r²SCAN run on CaHf₂O₆Sr (space group R3, No. 146) finished: net spin moment = 0.00 μB/atom
r²SCAN run on C15 Ir₂Sc finished: net spin moment = 0.00 μB/atom
r2SCAN+U run on AgF₈Mo (space group P2₁, No. 4) finished: heat of formation = -2.16 eV/atom
r2SCAN+rVV10 run on tin hexaselenohypodiphosphate (space group P2₁/c, No. 14) finished: net spin moment = 0.00 μB/atom